DFT results

formula, case, functional, ionization potential [eV]
GaInS2, nanosheet, HSEsol, 6.95